Calculations on rhombohedral Sr$_2$TeBr$_2$ (space group R$\bar{3}$m, rhombohedral) with TASK yield a m$_h$* (harmonic average over directions) of 0.885 m₀. Calculations on orthorhombic GaCd$_2$NO$_2$ (space group Cmc2$_1$, orthorhombic) with PBEsol yield a m$_h$* (harmonic average over directions) of 0.979 m₀. With r2SCAN+SOC, we obtain for CsZnAs (space group C2/m) (remark: doubtful) a m$_h$* (harmonic average over directions) of 0.345 m₀. Calculations on a two-dimensional (2D) nanosheet of monoclinic TaInOBr$_4$ (space group C2, monoclinic) (2 ML) with rVV10 yield a m$_h$* (harmonic average over directions) of 0.426 m₀. With r2SCAN+D3(BJ)-ATM, we obtain for Cs2TeI4 (space group I4/mmm) a m$_h$* (harmonic average over directions) of 3.971 m₀. With mBJ, we obtain for BaSrAl4S4Se4 (space group C222) a m$_h$* (harmonic average over directions) of 0.996 m₀. With r2SCAN, we obtain for ZnCdHgO3 (space group C2/m) (remark: doubtful) a m$_h$* (harmonic average over directions) of 0.992 m₀. Calculations on orthorhombic sodium platinum sulfide (Na$_2$PtS$_2$) (space group Immm, orthorhombic) with LDA yield a m$_h$* (harmonic average over directions) of 1.098 m₀. Calculations on trigonal barium titanium vanadium oxide (BaTiV$_2$O$_8$) (space group P$\bar{3}$m1, trigonal) with r2SCAN (remark: doubtful) yield a m$_h$* (harmonic average over directions) of 2.172 m₀. Calculations on Ag4TaVP2O12 (space group Cm) with PBEsol (remark: doubtful) yield a m$_h$* (harmonic average over directions) of 3.938 m₀. Calculations on monoclinic beryllium zinc cadmium telluride (BeZnCd$_4$Te$_6$) (space group Cm, monoclinic) with GLLB-SC yield a m$_h$* (harmonic average over directions) of 0.278 m₀. With r2SCAN, we obtain for Cs2AgIrCl6 (space group Fm-3m) a m$_h$* (harmonic average over directions) of 2.651 m₀. Calculations on a two-dimensional (2D) nanosheet of rhombohedral GeAs$_2$Te$_4$ (space group R$\bar{3}$m, rhombohedral) (1 ML) with r2SCAN+rVV10 yield a m$_h$* (harmonic average over directions) of 0.276 m₀. Calculations on Zr3SnO8 (space group Immm) with r2SCAN yield a m$_h$* (harmonic average over directions) of 1.856 m₀ and a mixing energy relative to SnO$_2$ and ZrO$_2$ in the P42/mnm structure of 18.97 meV atom⁻¹. Calculations on monoclinic Mn$_2$GeBr$_6$ (space group C2/m, monoclinic) with HSE06 (remark: doubtful: differences from other cells or methods may come from unequal k-meshes, smearings or other settings) yield a m$_h$* (harmonic average over directions) of 1.052 m₀. With r2SCAN, we obtain for orthorhombic lead cadmium sulfide (Pb$_2$CdS$_3$) (space group Immm, orthorhombic) a m$_h$* (harmonic average over directions) of 0.297 m₀.